A surface Ir atom (bonded to 9 Ir, and to S of the adsorbate; 0.1 Å above the adsorbate-free surface's top heavy atom) beside intact adsorbed MeSH on clean Ir(111) surface (adsorption density 0.98 nm⁻²) was studied in r2SCAN on r2SCAN+rVV10 geometries, where its initial-state Bader charge of Ir (no core hole) equals -0.01 e and its net Bader charge of the core-ionized iridium atom, core-hole charge included equals -0.16 e.